Computed values

Li4CdP2 in P3m1; r2SCAN+rVV10; E_f -0.61 eV/atom
Pd5Ga3 in Cmmm; DFT-PBE; E_f -0.61 eV/atom
CoGe in P6/mmm; DFT-r2SCAN; E_f -0.06 eV/atom
α-TiNBr in #59; DFT-r2SCAN; E_f -1.61 eV/atom
Cs2LiScCl6 in P-3m1; r2SCAN+rVV10; E_f -2.46 eV/atom
CaPd3Zn2 in #191; DFT-PBEsol; E_f -0.62 eV/atom
cotunnite (PbCl2) in #62, spin-unpolarized; DFT-r2SCAN; E_f -1.40 eV/atom [observed: PbCl2 (Pnma): formation enthalpy = -359.4 kJ/mol (298 K)]
LiAlH4 in I41/a; DFT-r2SCAN; E_f -0.19 eV/atom [observed: LiAlH4 (P21/c): formation enthalpy = -117 kJ/mol (298 K)]